Calculated properties

At the DFT (PBEsol) level, Ni2Co2Ru (C2/m, no. 12) shows an a-axis lattice constant of 8.294 Å, a b-axis length of 2.507 Å, a length of lattice vector c of 6.106 Å, a mass density of 10.13 g/cm³, a mean NN distance of 2.450 Å and a β (conventional cell) of 119.7 deg.